DFT results

monoclinic Cl$_8$Fe$_2$Tl [C2/m] by r2SCAN+U+rVV10 (remark: has imaginary modes; without LO-TO splitting) → highest Γ-point phonon frequency 414 cm-1